* Ca6TiO8 (Fm-3m), neutral interstitial O, simulation box of 30 atoms: PBEsol+U calculated max. energy gap near EF 3.278 eV, calculated highest occupied to lowest unoccupied eigenvalue gap 3.278 eV
* Mg2PtSn(110) surface (P4/mmm), 8.9 Å thick film: r²SCAN specific surface energy 0.86 J/m²
* eta-uranium trioxide(100) surface, 13.0 Å thick film: PBEsol+U ionization energy 6.85 eV
* YAgCu(110) surface (I4mm), 12.5 Å thick film: GGA-PBEsol D(E) averaged from about 0.2 eV below to about 0.2 eV above EF 0.579 states/eV per atom
* Y4PdAg2Ga(10-10) surface (R-3m), 5.8 Å thick film: GGA-PBEsol D(E) averaged from about 0.2 eV below to about 0.2 eV above EF 0.872 states/eV per atom
* AgCu5(110) surface (Amm2), 6.7 Å thick film: r²SCAN D(E) averaged from about 0.2 eV below to about 0.2 eV above EF 0.314 states/eV per atom
* Ti4In2C(001) surface (I41/amd), 6.4 Å thick film: HSE12s calculated VBM–CBM gap 0.00 eV
* NaLiBa2Nb4O12 (I4/mmm): vdW-DF-C09 D(E) averaged from about 0.4 eV below to about 0.4 eV above EF 0.174 states/eV per atom
* Pd5Ni (R32): GGA-PBEsol bulk modulus B 202 GPa
* BaSiP2O8 (C2/m), Sb-on-P substitution, on 1 of 8 sublattice sites: r2SCAN+D3(BJ) (remark: doubtful: the cell isn't fully relaxed) calculated max. energy gap near EF 4.209 eV, calculated highest occupied to lowest unoccupied eigenvalue gap 4.209 eV
* AgNCO (P21/m), As substituting for O, 1 in 8: r2SCAN+D3(BJ) substitutional energy 1.79 eV
* Hf6NiSe2 (P-62m): HSE06 calculated VBM–CBM gap 0.00 eV